Computed values

Task: estimate the r2SCAN+U result for TiUBiO₆ (P-31c).
Answer: electrons per atom (filled shells, U 5f) 2.6, band centre from the valence band top (filled shells, U 5f) -1.66 eV, electrons per atom (filled shells, Ti 3d) 1.9, band centre from the valence band top (filled shells, Ti 3d) -4.02 eV, electrons per atom (filled shells, O 2p) 4.8 and band centre from the valence band top (filled shells, O 2p) -3.29 eV

Task: estimate the r²SCAN result for Ni15AlSn4 (P4/mmm).
Answer: electrons per atom (filled shells, Sn 5p) 2.9 and band centre from the Fermi level (filled shells, Sn 5p) -4.54 eV

Task: estimate the r2SCAN+rVV10 result for C10H14CoN4O8 (P-1).
Answer: electrons per atom (filled shells, Co 3d) 7.2, band centre from the valence band top (filled shells, Co 3d) -1.75 eV, electrons per atom (filled shells, C 2p) 2.2, band centre from the valence band top (filled shells, C 2p) -6.31 eV, electrons per atom (filled shells, O 2p) 4.9 and band centre from the valence band top (filled shells, O 2p) -4.70 eV

Q: What does r²SCAN give for AgPt₂Pd (P4/mmm)?
A: The electrons per atom (filled shells, Pd 4d) is 9.3, the band centre from the Fermi level (filled shells, Pd 4d) is -2.66 eV, the electrons per atom (filled shells, Pt 5d) is 9.1, the band centre from the Fermi level (filled shells, Pt 5d) is -2.80 eV, the electrons per atom (filled shells, Ag 4d) is 9.8 and the band centre from the Fermi level (filled shells, Ag 4d) is -4.38 eV.